Calculated properties

Sn2MnZr6 [P-62m] | r²SCAN | lattice constant a: 7.998 Å | lattice constant c: 3.492 Å | density: 7.208 g/cm³ | mean distance to the nearest neighbour: 2.836 Å | shortest distance from Zr to its first shell of neighbours: 2.601 Å | longest distance from Zr to its first shell of neighbours: 3.492 Å
NbSn2TiSe8 [P3m1], under biaxial strain of -1% in the (0001) plane | vdW-DF-cx | density of states within about 0.4 eV of the Fermi level: 0.333 states/eV per atom